First-principles data

Task: estimate the r²SCAN on HSE06 geometries result for the germanium–carbon complex (GeSi–CO) in α-quartz SiO$_2$ (P3$_2$21) (charge -1, spin 1/2, about C1 symmetry, nucleus: O with 2 Si at 1.59 to 1.63 Å, 2.76 Å from the atom with the most spin).
Answer: ¹⁷O quadrupole coupling constant -4.90 MHz and net spin within the atom's Voronoi cell 0.008 electrons

Task: estimate the r²SCAN on HSE06 geometries result for the vacancy–carbon complex (VO–CN) in orthorhombic Si$_2$N$_2$O (Cmc2$_1$) (charge +2, spin 1/2, about C1 symmetry, nucleus: O with 2 Si at 1.62 Å, 2.81 Å from the atom with the most spin).
Answer: ¹⁷O quadrupole coupling constant -4.89 MHz and net spin within the atom's Voronoi cell 0.023 electrons